Within r2SCAN meta-GGA, an Mo atom dissolved interstitially in amorphous Hf₂Si₂O₅N₂ (charge +5, mean over cells' lowest sites) (remark: a learned potential made the glass) is found to have a Bader charge of Mo of 2.35 e and a net spin moment of 1 μB.